Calculations on Ga3P2As [P3m1, No. 156] (-2.25% biaxial strain in the (0001) plane, other dimensions held) with PBE0@PBE yield a theoretical minimum direct band gap of 3.121 eV.

With HSEsol, we obtain for BaMgAg [P4/nmm] (remark: doubtful: the average over energy may be far from the value at the Fermi level itself, and can even change the other way) a N(E) within ~0.2 eV of E_F of 0.762 states/eV per atom.

With r²SCAN+D4, we obtain for CaSrNBr [P6_3mc, No. 186] (on the lattice of SrCaNI) a static k value of 17.4.

With PET-MAD-S 1.6 (machine-learned potential), we obtain for RbCsGe2F6 [Pm, No. 6] a lowest optical phonon frequency at Γ (imaginary shown as negative) of 24.17 cm⁻¹.

With HSE06 hybrid DFT, we obtain for TaNbCo3Cu intermetallic [R3m, No. 160] (+3% biaxial strain in the (0001) plane, other dimensions held) (remark: without LO-TO splitting) a top zone-centre optical mode of 381 cm⁻¹.

With r²SCAN+D3(BJ), we obtain for B2BrI5 [Pm, No. 6] (at 8 GPa) (remark: without LO-TO splitting) a top zone-centre optical mode of 774 cm⁻¹.

With rSCAN, we obtain for elpasolite Cs2NaYF6 [Fm-3m] a theoretical minimum direct band gap of 8.052 eV.

Calculations on B2 HfCo [Pm-3m, No. 221] with DFT-LDA (remark: not the ground state) yield a magnetization M of 0.12 μB/atom.